At the DFT (LDA) level, CrSCl (chromium thiochloride) (Pmmn, No. 59) (biaxially strained by -1% in the (001) plane) shows a highest spin moment of any atom of 2.700 μB, a MCA energy (positive for easy-axis anisotropy) of -0.019 meV/atom, a MAE per unit volume (positive for easy-axis anisotropy) of -0.152 MJ/m³ and an orbital magnetic moment μL of the most magnetic species of -0.028 μB.
According to DFT-PBEsol, In3Na2TiO6 (C2/m, No. 12) has a formation energy per atom of -1.44 eV/atom.
According to DFT (LDA), MoNi5 (Cmmm) has a density of states within about 0.2 eV of the Fermi energy of 0.903 states/eV per atom.
According to PET-OMAD-S (machine-learned potential), Rb2GeBr2I2 (I4/mmm) has a mean atomic volume of 38.3 Å^3/atom.
At the DFT-r2SCAN level, Na2TeF6 (P312) shows a median optical excitation energy of 8.524 eV.
According to DFT-PBEsol, LaLu2TaO7 (Cmcm, No. 63) (biaxially strained by -0.75% in the (001) plane) has a strong-absorption onset (α = 10 μm⁻¹) of 4.221 eV, a spectral reflectance at 589 nm of 15.93 %, a refractive index n (λ = 589 nm) of 2.329, an Im(ñ) at 589 nm of 0.000, a refractive index n (λ = 193 nm) of 2.261 and an Im(ñ) at 193 nm of 1.071.
According to HSE06+D3, carbon dioxide-III (Cmce, No. 64) (under 2 GPa pressure) has a theoretical band gap of 8.49 eV.
At the GW (G0W0@r2SCAN) level, C5H5Br2N (Pca21, No. 29) (under 4.5 GPa pressure) shows a theoretical band gap of 4.37 eV.
At the DFT (LDA) level, La4Zn4SiGe3 (C2, No. 5) shows a theoretical band gap of 0.00 eV.
According to PBEsol+DMFT, CoPt2Ni9 (P-3m1) (-0.5% biaxial strain in the (0001) plane) has a maximum PM-phase persistent d-shell moment of 1.616 μB and a largest instantaneous d-shell magnetic moment of 1.883 μB.
According to DFT-r2SCAN, Mn2Co5 (R-3m) has a formation energy per atom of 0.08 eV/atom.
At the r2SCAN+rVV10 level, MoSn2S2Se4 (P3m1, No. 156) shows a mean atomic volume of 23.3 Å^3/atom.
At the DFT-HSE06 level, BiAsO4 (bismuth(III) arsenate) (I41/amd, No. 141) (remark: doubtful: two programs disagree under PBEsol) shows a mean distance between the arsenic site and the 4 closest atoms of 1.696 Å.
At the DFT-r2SCAN level, CuIr7 (Fm-3m, No. 225) (biaxially strained by -3% in the (001) plane) (remark: doubtful: the average over energy may be far from the value at the Fermi level itself, and can even change the other way) shows a density of states within about 0.2 eV of the Fermi energy of 1.146 states/eV per atom.
According to DFT-PBEsol, Ga2BN3 (Imm2, No. 44) (under 10 GPa pressure) (remark: without LO-TO splitting) has an ω_max(Γ) of 961 cm^-1.
At the DFT-PBEsol level, Zn3InFeO6 (R3m) shows a density of states within about 0.4 eV of the Fermi energy of 0.262 states/eV per atom, a spin polarization ratio near the Fermi energy of -61.82 % and a highest spin moment of any atom of 2.224 μB.
According to DFT-HSE06, CeZnIn (P63/mmc) (+2.25% biaxial strain in the (11-20) plane) (remark: doubtful) has a mean atomic volume of 25.1 Å^3/atom.
According to SevenNet-l3i5 (machine-learned potential), Ca5Te4Se (C2/m, No. 12) has a G_VRH of 18.52 GPa, a Young's modulus (Voigt–Reuss–Hill average) of 47.51 GPa, an isotropic Poisson ratio (VRH) of 0.282, an aggregate compressional wave velocity VP of 3.828 km/s, a polycrystalline transverse sound velocity of 2.108 km/s and a Debye characteristic temperature from elastic data of 221.6 K.
According to SevenNet-0 (machine-learned potential), Mg2Ru2O7 (Fd-3m, No. 227) has a lowest zone-center optical phonon frequency (negative if imaginary) of -139.0 cm^-1.
At the DFT-HSE06 level, LiVBr4 (P2/m, No. 10) (UUD spin structure) shows a highest spin moment of any atom of 1.859 μB and a total energy difference ΔE relative to the FM-initialised state of 2.454 meV per V atom.
According to HSE12, TaV3Co4Ge4 (P-1, No. 2) (remark: doubtful: it includes the strain energy of another functional's geometry) has a total energy with respect to the Pm-ordered phase of 3.259 meV/atom.
At the SCAN level, LuWF6 (Fm-3m) shows a density of states within about 0.2 eV of the Fermi energy of 1.554 states/eV per atom.
According to DFT-PBEsol, Ti3Se4 (C2/m, No. 12) (remark: doubtful) has a highest spin moment of any atom of 0.139 μB.
According to DFT-HSE06, NbFe3Te4 (P-43m, No. 215) (remark: doubtful) has a theoretical band gap of 1.15 eV.